First-principles data

Q: What does r2SCAN+rVV10 give for Cs5AsS4F2 (Amm2, No. 38)?
A: The volume is 35 Å³ per atom.

Task: estimate the HSE06 result for HgBeS2 (I-42d, No. 122).
Answer: calculated least direct gap 2.49 eV